MoBr3 (Pmmn, No. 59), V(Mo)^{×}, 32-atom supercell; rVV10; net spin moment of the cell 0.000 μB; largest spin moment on one atom 1.835 μB
TiBr2, vanadium substituting for titanium in a sheet, 25% V substitution; PBEsol (remark: doubtful: the cell's symmetry or starting geometry may have kept it from a lower structure); net spin moment of the cell 3 μB; largest spin moment on one atom 2.173 μB
HfBaN2 (P4/nmm, No. 129), Ge(N) (6-fold site), site fraction 1/16; mTASK; net spin moment of the cell 1 μB; largest spin moment on one atom 0.346 μB
Si2CN4 (Aea2, No. 41), Ni(Si), 12.5% Ni substitution; LDA; net spin moment of the cell 3.997 μB; largest spin moment on one atom 1.698 μB